Simulation summary

We ran RPBE on H at the Cu/TaN coincidence phase boundary, (111) plane of Cu against the Ta-terminated (0001) plane of WC-type TaN (areal solute density 1/0.66 nm⁻², commensurate 4:3 surface cells, θ = 30°, ε(TaN) = -0.6%, -0.6%) (remark: the same calculation in r2SCAN missed its lab check; an idealized interface, with no sites tried inside the TaN; the conductor would break within itself first) and found that its change in Griffith work of interfacial separation per solute atom (Rice-Wang, negative if embrittling), solute on the copper fracture surface is 0.00 eV. When a wurtzite-phase Al₀.₆₇Sc₀.₃₃N(0001) layer between two platinum (111) contacts held at the same potential (8 cation layers, ordered zigzag chains of the minority cation, mismatch taken up by straining the fcc Pt, abrupt interfaces, no domain walls) is calculated with r²SCAN+rVV10 (remark: this method missed its lab check; includes any change in the interface's bonding), the ferroelectric modulation of the electron barrier height (polarisation away from minus towards the electrode) is -0.35 eV, the Φn(P away from electrode) − Φn(P toward electrode), scaled to a thick film is -0.34 eV and the eff. screening length is -0.014 Å. We ran PW6B95-D3(BJ)//ωB97X-D3(BJ) on the product complex of the gas-phase reaction Ti(N(CH3)2)4 + Si(NH2)4 → Ti(NHSi(NH2)3)(N(CH3)2)3 + HN(CH3)2 (singlet; second reactant: a molecular model of an amino group; surface modeled: silicon nitride) (remark: not checked against measurements) and found that its enthalpy change from the free reactants at 298 K is -45.0 kJ mol⁻¹. When InP (F-43m) with Bi on 3.12% of the P sites (6.1×10²⁰ cm⁻³) (periodic array of neutral dopants, at the undoped r2SCAN+rVV10 lattice, no spin-orbit coupling) is calculated with HSE06 on r²SCAN geometries (remark: not checked against measurements), the doping-induced shift of the lowest sublevel of the split valence band edge is -0.590 eV, the Bloch spectral weight of the lowest level of the split VBM is 11 %, the Ev(doped) − Ev(undoped) for the second-lowest sublevel of the split edge is 0.125 eV and the SW of the 2nd-lowest VBM sublevel is 88 %. When an O atom (of a hydroxyl; neighbours Zn at 2.02 Å (which has 4 O), In at 2.23 Å (6 O), In at 2.50 Å (6 O); H at 0.993 Å; 0.99 Å from the defect) at interstitial H (charge +1; as a hydroxyl; nearest metals Zn at 2.1 Å, Zn at 2.4 Å, In at 2.6 Å, In at 2.7 Å and Zn at 2.7 Å) in non-crystalline In-Zn oxide of metal composition In:Zn = 1:3 is calculated with r2SCAN meta-GGA (remark: not checked against measurements; a learned potential made the glass; includes a lasting rearrangement of the glass; without the cell's charged background, about 0.2 eV higher per unit of positive charge; with the core hole its sign may differ), the initial-state contribution to the O 1s binding energy shift from the average over O atoms in the defect-free film is 0.49 eV and the initial-state O 1s core-level binding energy shift relative to the same atom in the defect-free structure is 1.02 eV. When CH₃CH₂CH₂CH on Al-terminated γ-TiAl(110) is calculated with RPBE//rev-vdW-DF2 (remark: the same calculation in rev-vdW-DF2 missed its lab check), the E_f (vs. CH₄(g), H₂(g)) is 3.70 eV. We ran PBEsol ΔSCF on r²SCAN+rVV10 geometries on an F atom (bonded to Ru of the surface; F-surface Ru 2.01 Å) of reacted ClF3 (split into ClF2 (on Ru) and F (on Ru)) on Ru(0001), with a full layer of H in fcc hollows (coverage 0.99 per nm²) (remark: its lab check passed, but had no case like this; other products may be lower) and found that its EB(F 1s) (EF = 0, calibrated to one experimental line) is 682.15 eV. When the gas-phase reaction cyclo[CH(CH(CH3)2)CH2CH2CH(CH3)CH2CH2] → cyclo[CH(CH3)CH2CH2CH(CHCH3)CH2CH2] + CH3 is calculated with a collision-limit estimate on PBE0-D3(BJ) with Lindemann falloff (remark: not checked against measurements), the log k upper limit (base 10, k in s⁻¹) at 300 °C and 100 Pa N₂ is -11.3. When the reaction Ru(tmm)(CO)3 → Ru(tmm)(CO)2* + CO (Ru(tmm)(CO)3 = tricarbonyl(trimethylenemethane)ruthenium) at a full inhibitor layer of butylphosphonic acid (bound by BuPO3H2 + OH* → PC4H10O3* + H2O; 3.3 per nm²) on amorphous HfO₂ surface with an OH density of 6.7 nm⁻² (supercell area 1.19 nm², p_gas = 10 Pa) is calculated with transition-state theory on HSE06-D3(BJ)//r²SCAN+rVV10 (remark: not checked against measurements; a higher saddle may lie on the way; an unconfirmed saddle; an upper limit; one patch of a glass that a learned potential made; with estimated vibrations), the base-10 logarithm of the unimolecular rate constant from the adsorbed state in s⁻¹ at 250 °C is -19.3. We ran HSE06 on r²SCAN geometries on an O atom (bonded to 2 In, 1 Ga and 1 Zn; 2.73 Å from the defect) at an O vacancy holding one H (charge +1; as H on metal; the missing O was bonded to 1 In, 1 Ga and 2 Zn; nearest metals Zn at 1.7 Å, Zn at 1.9 Å, Ga at 2.2 Å, In at 2.5 Å and Zn at 3.1 Å) in InGaZnO₄ (amorphous, low density, 4.75 g/cm³) (remark: such values missed their lab check; a learned potential made the glass) and found that its nuclear quadrupole coupling constant C_Q of ¹⁷O is -3.12 MHz. We ran HSE06 hybrid DFT on V-doped monoclinic Hf₀.₅Zr₀.₅O₂ (P21/c) with 12.5% of cation sites doped and charge-compensating cation vacancies on 3.12% of cation sites (σ = 0, single SQS configuration, Zr₁₄Hf₁₃V₄O₆₄) (remark: not checked against measurements) and found that its average high-frequency dielectric constant ε∞ is 4.53. We ran r2SCAN meta-GGA on a Zn atom (bonded to 4 O and 1 H; to 4 O without the defect; 1.75 Å from the defect) at an O vacancy holding one H (charge -1; as H on metal; the missing O was bonded to 1 Ga and 3 Zn; nearest metals Zn at 1.4 Å, Zn at 1.4 Å, Zn at 1.6 Å, Zn at 3.4 Å and Zn at 3.4 Å) in amorphous indium gallium zinc oxide with an atomic ratio of In:Ga:Zn = 1:3:6 (remark: such values missed their lab check; a learned potential made the glass; metals trap two of the electrons, and in HSE06 such forms are almost never as stable as charge +1) and found that its ⁶⁷Zn quadrupolar coupling constant C_Q is 9.2 MHz and its asymmetry ηQ of the quadrupole coupling tensor is 0.64. When one Kr atom in bond-switch-generated a-SiO₂ of normal density (saddle-point configuration at one amorphous cell's Si7O7 ring bottleneck, nearest atom 2.22 Å from the center in the gas-free matrix, minimum penetrant–matrix distance Kr–O 2.69 Å) is calculated with r²SCAN+rVV10 (remark: the glass is a bond-switching model), the krypton partial charge from Bader analysis is 0.02 e, the largest shift in position of a host atom is 0.48 Å and the strain energy E_strain of the host glass is 0.65 eV. When W at the Σ7 (321)[-111] symmetric tilt grain boundary in bcc Mo (one solute atom per 0.93 nm²) is calculated with r2SCAN meta-GGA (remark: only its sign was checked against measurements), the ΔW_sep per solute atom (Rice-Wang), solute at the most stable site of either fracture surface, negative for embrittlement is -0.02 eV and the ΔW_sep (solute at its lowest-energy fracture-surface site) is 0.00 J/m². We ran scalar-relativistic r²SCAN on an isolated neutral S–Xe atom pair (state: lowest found, ratio: interaction energy / unscreened nuclear repulsion energy) (remark: not checked against measurements) and found that its V(r)/[Z₁Z₂e²/(4πε₀r)] at a separation of 2 Å is 0.000349, its V(r)/[Z₁Z₂e²/(4πε₀r)] at a separation of 2.2 Å is 0.000154, its V(r)/[Z₁Z₂e²/(4πε₀r)] at a separation of 2.4 Å is 0.000115, its V(r)/[Z₁Z₂e²/(4πε₀r)] at a separation of 2.6 Å is 0.000121, its V(r)/[Z₁Z₂e²/(4πε₀r)] at a separation of 2.8 Å is 5.43e-05 and its V(r)/[Z₁Z₂e²/(4πε₀r)] at a separation of 3 Å is 1.92e-05. We ran PBE0-D3(BJ)/SMD//B3LYP-D4 with 12 explicit outer waters on the aqueous equilibrium [TeO(OH)5]⁻ + C6H6O2 ⇌ [TeO(C6H4O2)(OH)3]⁻ + 2 H2O (ligand, in any protonation state: catecholate) (remark: not checked against measurements, and ωB97M-V/SMD's mean absolute error on binding constants is 1.8 log units) and found that its common logarithm of the reaction equilibrium constant at 25 °C is 5.0. When an O atom (bonded to 4 In; 3.54 Å from the defect) at interstitial H (charge -1; as a hydroxyl; nearest metals In at 2.7 Å, In at 2.8 Å, In at 2.9 Å, In at 3.0 Å and In at 3.1 Å) in In₂O₃ in the amorphous phase is calculated with r2SCAN meta-GGA (remark: not checked against measurements; a learned potential made the glass; it may ionize in a larger cell; metals trap two of the electrons, and in HSE06 such forms are almost never as stable as charge +1; without the cell's charged background, about 0.2 eV higher per unit of positive charge; with the core hole its sign may differ), the initial-state contribution to the O 1s binding energy shift from the average over O atoms in the defect-free film is -0.24 eV and the initial-state O 1s core-level binding energy shift relative to the same atom in the defect-free structure is -0.27 eV. We ran r2SCAN meta-GGA on H at an interstitial site in B4 zinc oxide (charge state +1) and found that its minimum hydrogen–oxygen separation r_min is 0.97 Å, its minimum hydrogen–zinc separation r_min is 2.07 Å and its hydrogen–zinc separation for the 2nd through 4th closest neighboring zinc atoms is 2.47 Å. We ran HSE06 hybrid DFT on anti-post-perovskite V₃PN (remark: not checked against measurements; this method has a lower state, which isn't used) and found that its AFS (sum of spin-up and spin-down) is 21.6 Å⁻², its average carrier speed at the Fermi level is 4.28 ×10⁵ m/s and its DOS at EF is 0.371 states/(eV atom). We ran LAK on Ge1 Nb1 Ni1 (space group Pnma) (r2SCAN-relaxed structure, b < a < c) and found that its G/A (ballistic) across (111) is 0.356 ×10¹⁵ S/m². We ran PBEsol with a finer k-mesh on r²SCAN+rVV10 geometries on a zero-bias junction of FE Hf₀.₅Zr₀.₅O₂(001) (Pca2_1) with Ti-terminated TiB₂(0001) on both sides (8 cation layers thick, ordered alloy, AlB₂-type TiB₂ strained to match the film, abrupt interfaces, single domain, polarization relative to cubic fluorite) (remark: the same calculation in HSE06 missed its lab check; a band edge is near the Fermi level in r2SCAN+rVV10, so carriers may spill into the film) and found that its electron Schottky barrier height with polarization pointing away from the interface is 0.68 eV, its electron Schottky barrier height with polarization pointing toward the interface is 0.21 eV, its hole Schottky barrier height with polarization pointing away from the interface is 3.34 eV and its hole barrier Φh at the interface with positive bound polarization charge is 3.81 eV. When gaseous RuHF2 (name: difluorohydridoruthenium) is calculated with binary-encounter-Bethe (BEB) theory on Hartree-Fock orbitals with an ωB97M-V threshold (remark: not checked against measurements; Hartree-Fock's electronic state may differ from DFT's), the total ionization cross section at an incident electron energy of 100 eV is 6.53 Å², the total ionization cross section at an incident electron energy of 200 eV is 5.88 Å², the total ionization cross section at an incident electron energy of 500 eV is 3.83 Å² and the total ionization cross section at an incident electron energy of 1000 eV is 2.43 Å². We ran BEEF-vdW on rescaled rev-vdW-DF2 geometries on W(100) with one W atom 3.1 Å below the surface replaced by C (C shifts off the site during geometry optimization) (remark: the same calculation in rev-vdW-DF2 missed its lab check on pure metals) and found that its E_sub (C from CH₄(g) − 2 H₂(g), W to W(s)) is 4.30 eV and its E_segr from a like site at 4.6 Å depth to this site (negative if exothermic) is -0.03 eV. We ran DFT (PBEsol) on tetragonal (P42/nmc) ZrO2 with Ga on 3.12% of the cation sites, Sc on 3.12% of the cation sites and compensating vacancies on 1.56% of the O sites (stress-free, one quasi-random Zr30GaScO63 cell) (remark: the same calculation in r2SCAN+rVV10 missed its lab check) and found that its relative energy with respect to the ferroelectric Pca2_1 phase is 2.5 meV per formula unit. We ran r²SCAN+rVV10 on antipolar orthorhombic (Pbca) ZrO2 with Sc on 6.25% of the cation sites and compensating vacancies on 1.56% of the O sites (clamped to the polar phase's (001) plane at +3% biaxial strain, in its own lowest orientation, one quasi-random Zr30Sc2O63 cell) (remark: not checked against measurements) and found that its total energy difference with respect to the Pca2_1 ferroelectric film is -24.1 meV per formula unit. When a C atom (bonded to 2 H at 1.08 to 1.09 Å and 2 C at 1.60 Å; bonded to the added H; 0.6 Å into the 4H-SiC from the interface at the Si face (0001) of 4H-SiC) at a regular C-C bond with added H (charge -1; 0.5 Å into the 4H-SiC from the interface at the Si face (0001) of 4H-SiC) in a stack of model 4 of SiO₂ on polar 4H-SiC surfaces is calculated with PBEsol ΔSCF on HSE06 geometries (remark: atoms' shifts narrowly missed their lab check; one small model of the interface; the named bond stays whole, and another breaks), the C 1s BE shift (reference: mean peak position inside defect-free 4H-SiC) is 0.83 eV, the ΔE_init(C 1s) relative to the mean binding energy inside defect-free 4H-SiC is 0.18 eV and the final-state shift ΔE_final(C 1s) vs. the mean line inside defect-free 4H-SiC is 0.65 eV. We ran r²SCAN + transition-state theory on missing oxygen atom in amorphous In-Ga oxide with an In-to-Ga atomic ratio of 1:1 (N = 180 atoms, sample 4) (remark: a learned potential made the glass; not checked against measurements; corrected for the glass's own relaxation) and found that its log10 defect diffusivity (cm²/s), 100 °C, EF at conduction band minimum, trapping at q = 0 is -21.8, its log10 defect diffusivity (cm²/s), 200 °C, EF at conduction band minimum, trapping at q = 0 is -17.5, its log10 defect diffusivity (cm²/s), 300 °C, EF at conduction band minimum, trapping at q = 0 is -14.6 and its log10 defect diffusivity (cm²/s), 400 °C, EF at conduction band minimum, trapping at q = 0 is -12.7. When Si-doped polar orthorhombic (Pca2_1) ZrO₂ with Si on 6.25% of the cation sites and uncompensated vacancies on 1.56% of the O sites (σ = 0, Zr₃₀Si₂O₆₃ SQS (one configuration), lowest path found for P reversal of 32 f.u., no constraint on the path) is calculated with DFT (PBEsol) (remark: not checked against measurements; the saddle is unconfirmed; a path that begins at a vacancy wasn't tried), the energy barrier for polarization reversal is 83.8 meV per formula unit. We ran harmonic transition-state theory on rev-vdW-DF2 on the dissociation step *B2 → 2 *B on the (110) facet of CoAl terminated by both Al and Co (remark: this method missed its lab check on barriers; the saddle has no imaginary mode on a rigid slab) and found that its log10 of the site-normalized backward rate constant in s⁻¹ at unit coverages, 300 °C is 3.6. We ran scalar-relativistic MP2 on an isolated neutral Cs–Cs atom pair (different orbitals for different spins, lowest state found) (remark: unlike r2SCAN's) and found that its net number of unpaired spins at a separation of 0.9 Å is 2. When an O atom (bonded to 1 In, 1 Ga and 1 Zn; to 2 In, 1 Ga and 1 Zn without the defect; 3.10 Å from the defect) at an O vacancy holding two H (charge 0; as two H on metals; the missing O was bonded to 1 In, 1 Ga and 2 Zn; nearest metals Zn at 1.9 Å, Ga at 1.9 Å, Zn at 2.2 Å, In at 2.8 Å and Ga at 3.4 Å) in amorphous indium gallium zinc oxide with an atomic ratio of In:Ga:Zn = 3:1:2 is calculated with HSE06 on r²SCAN geometries (remark: such values missed their lab check; a learned potential made the glass), the nuclear quadrupole coupling constant C_Q of ¹⁷O is 4.13 MHz. We ran LAK on r²SCAN geometries on an In atom (bonded to 4 O and 1 H; to 5 O without the defect; 2.14 Å from the defect) at an O vacancy holding two H (charge +2; as one H on metal and a hydroxyl; the missing O was bonded to 4 In; nearest metals In at 2.1 Å, In at 2.2 Å, In at 2.7 Å, In at 3.1 Å and In at 3.5 Å) in amorphous In-Zn oxide (In:Zn = 2:1) (remark: such values missed their lab check, which had only other elements; a learned potential made the glass) and found that its ¹¹⁵In quadrupolar coupling constant C_Q is -170 MHz.